Computed values

Rb3NaRu2O8 (P-3m1) by r²SCAN -> ρ_calc 4.03 g/cm³, E_compound − E_competing phases 2 meV per atom, cohesive energy Ec 4.22 eV/atom
Sc4ZrN4 (No. 87) by linear response in r2SCAN -> λ 0.28
La4P3Br (No. 65) by r²SCAN -> calculated band gap 0.00 eV
γ-manganese selenide (21-30) by r²SCAN -> specific surface energy 0.49 J/m²
RhAl2Si2 (No. 12) by r²SCAN -> frequency increase Δω of the highest Raman mode on a linear contraction of 1% 19.8 cm-1
Ta2Si (I4/mcm) by r²SCAN -> ξ0 (clean limit, r2SCAN) 1465 nm, λL (clean limit, r2SCAN) 64 nm, twice the first moment of the Eliashberg function α²F(ω) 147.4 meV², logarithmic average phonon frequency ω_log in r2SCAN 15.3 meV
Li7Mg2 (No. 162) by r²SCAN -> bulk modulus K 18 GPa
CaSc4Si3O13 (No. 173) by r²SCAN -> bulk modulus K 133 GPa